Simulation summary

* clean (100)-oriented TiN surface, (2,4-dimethylpentadienyl)(ethylcyclopentadienyl)ruthenium adsorbed on a full inhibitor layer of aniline (bound by aniline → C6H6N* + ½ H2; 4.5 per nm²), less one molecule per cell,, 1.78 nm² cell: rev-vdW-DF2//r2SCAN+rVV10 (remark: not checked against measurements; its electronic state is in doubt) adsorption energy for molecular (undissociated) adsorption, negative if favorable -0.66 eV
* a shorted capacitor of wurtzite Al0.75Sc0.25N (0001) between Zr(0001) electrodes, 8 cation planes thick, ordered alloy with zigzag chains of the rarer cation, hcp Zr strained to fit the film, single domain: TASK on r2SCAN+rVV10 geometries (remark: the same calculation in HSE06 missed its lab check; an interface reacted) electron Schottky barrier height with polarization pointing away from the interface 1.05 eV, electron barrier height for polarization directed toward the interface 2.11 eV, p-type Schottky barrier with polarisation pointing away from the interface 3.82 eV, Φ_p (P pointing toward the interface) 2.76 eV
* 3C-carborundum (F-43m), substitutional Cl on the C site: hybrid DFT (HSE06) ZPL (h⁺ capture at q = +2) 1.39 eV, relaxation energy for hole capture in charge state +2 0.12 eV, photoluminescence peak energy for radiative recombination of a valence-band hole with the defect in charge state +2 1.27 eV, full width at half maximum of the emission band at 300 K for hole capture at charge +2 0.19 eV
* gas-phase dissociative ionization e⁻ + Si(CH2SiMe3)F3 → Si(CH2SiMe3)F2⁺ (rearranged) + F + 2 e⁻: r2SCAN-D4//ωB97X-D3(BJ) (remark: not checked against measurements) thermochemical threshold E_th(0 K) 12.50 eV
* clean C54-TiSi2(001), reaction Hf(NMe2)4 → C8H23HfN4* + H* (by C-H scission; Hf(NMe2)4 = tetrakis(dimethylamido)hafnium) at a full inhibitor layer of 3-hexyne (bound by hexyne → C6H9* + H*; 2.6 per nm²), less one molecule per cell,, 1.57 nm² cell, gas at 10 Pa: transition-state theory on rev-vdW-DF2//r2SCAN+rVV10 (remark: not checked against measurements; from a constrained structure, not a true saddle; the slab has a lower form; with estimated vibrations) activation energy of the reaction from the adsorbed state, from the local Arrhenius slope at 250 °C 1.19 eV, log k (base 10, k in s⁻¹) for the surface reaction from the adsorbed state at 250 °C 1.6, log10(k_−1/s⁻¹) for the reverse step at 250 °C 1.6, log10 of the fraction of impinging molecules that react at 250 °C -7.3
* clean Si-Co-Si trilayer-terminated CoSi2(111), C atom (in C8H21N2Si; bonded to N and 3 C; C-N 1.48 Å, C-C 1.52 to 1.53 Å) of reacted SiH2(NHtBu)2 (split into C8H21N2Si (on Co and Si) and H (on Co and Si)), coverage 0.91 per nm²: RPBE ΔSCF on r2SCAN+rVV10 geometries (remark: not checked against measurements; other products may be lower; the hole is probably overscreened in this small cell; a charge-transfer final state, so the main line may lie higher) core-level C 1s binding-energy shift (relative to C bonded to N and 3 C in gaseous SiH2(NHtBu)2, after adding the adsorbate-free surface's work function) -0.08 eV
* Mo(100) + 15.2 S/nm² (adsorbed on the bare surface), removal of one surface atom as Mo(g), 0.79 nm² cell: RPBE//r2SCAN+rVV10 (remark: not checked against measurements; a rebuilt layer, which a real surface needn't reach; an upper bound; r2SCAN+rVV10's magnetism here may be an artefact) E_removal (easiest site found, any ligands from the surface) 6.56 eV
* orthorhombic Al2 Ti1 (Cmmm), vacant Ti site, with the a axis shorter than b: LAK + defect scattering theory (remark: not checked against measurements) orientationally averaged specific residual resistivity (dilute limit) 49.1 μΩ cm per at.%
* Ba- and Ta-codoped o-ZrO2 (Pca2₁), Ba at 3.12% and Ta at 6.25% of the cation sublattice, stress-free, one quasi-random Zr29Ta2BaO64 cell: r2SCAN+rVV10 (remark: not checked against measurements) lattice constant a 5.286 Å, b-axis length 5.077 Å, lattice parameter c 5.100 Å
* H-passivated GaN(0001), except at the reaction site, reaction NH3(g) + CH3* → NH2* + CH4(g) (exchange with a surface group; the molecule's H atom bonds to the surface group's C atom, and the rest of the molecule stays on the surface) at a surface Ga atom, H on three top atoms in four, a neighbouring Ga bears H, 1.05 nm² cell: r2SCAN+rVV10 Bader charge of reacting Ga (TS) 1.64 e, Bader charge of reacting C (TS) -0.43 e, Bader charge of reacting N (TS) -1.26 e, Bader charge of reacting H (TS) 0.33 e
* gaseous IrCp(CO)(N2), name: carbonyl(cyclopentadienyl)(dinitrogen)iridium: binary-encounter-Bethe (BEB) theory on Hartree-Fock orbitals with an ωB97M-V threshold (remark: not checked against measurements; Hartree-Fock's electronic state may differ from DFT's) electron-impact ionization rate constant (Maxwellian EEDF, T_e = 2 eV) 1e-15 m³/s, electron-impact ionization rate constant (Maxwellian EEDF, T_e = 3 eV) 6e-15 m³/s, electron-impact ionization rate constant (Maxwellian EEDF, T_e = 5 eV) 3.1e-14 m³/s, electron-impact ionization rate constant (Maxwellian EEDF, T_e = 10 eV) 1.5e-13 m³/s
* non-crystalline CaMgSi2O6, reaction Si-O + H2O → Si-OH + H-O of one molecule with one Si-O bond, at one 1.61 Å bond picked for a low transition state, with the attacked Si bonded to 4 O, and the leaving O to 1 Si and 3 Ca at angles of 94°, 105° and 136° to the bond: transition-state theory on r2SCAN+rVV10 (remark: not checked against measurements; a learned potential made the glass; other bonds change too; the search is unsure in glasses with a metal; the highest of 2 saddles; includes the molecule's move from another atom, where it may react more easily; the attacked bond doesn't fully break; no tunnelling or back reaction) log10 of the reaction rate constant k in s⁻¹ at 400 °C, starting from the molecular precursor state beside the bond 5.4, log10 of the reaction rate constant k in s⁻¹ at 900 °C, starting from the molecular precursor state beside the bond 8.7
* CaTiO3 (perovskite, 8 f.u. cell, 1 Zr in place of Ti), stress-free, space group P1, pseudocubic axes a ≤ b ≤ c: PBEsol on r2SCAN+rVV10 geometries (remark: this method missed its lab check) ε_∞ along a 5.91, b-axis optical permittivity 5.92, optical dielectric constant along the c axis 5.88
* Ta(NMe2)5 adsorbed on fluorinated monoclinic ZrO2(-111), with 18.0 F per nm², coverage 0.75 per nm², intact: r2SCAN+rVV10 (remark: the surface is metastable, as it has a lower form; a bond of the surface opens) total Bader charge summed over the adsorbate atoms, net of nuclear charge 0.54 e, shift in the local vacuum level above the surface upon adsorption -3.24 eV
* amorphous HfO2 with 6.7×10¹⁴ OH/cm², reaction O-H* + HfCp(OMe)3 → O-Hf(OMe)3* + CpH (HfCp(OMe)3 = (cyclopentadienyl)trimethoxohafnium), 1.19 nm² cell: r2SCAN+rVV10 (remark: this method missed its lab check on barriers; one patch of a glass that a learned potential made) transition-state energy relative to the adsorbed state 1.24 eV, energy of the transition state with respect to the separated reactants -1.66 eV
* isolated Al2O3(100) slab of 6 cation layers built from the θ phase (C2/m), indexed on a 11.8 × 2.9 × 5.6 Å cell, 2×1 cell, with 1 × (O added as a peroxide) on each face per 33 Å² cell: r2SCAN+rVV10 (remark: not checked against measurements) average bond length in cation layer 1 from the surface (averaged over both surfaces) 1.829 Å, average bond length in cation layer 2 from the surface (averaged over both surfaces) 1.848 Å, average bond length in cation layer 3 from the surface (averaged over both surfaces) 1.851 Å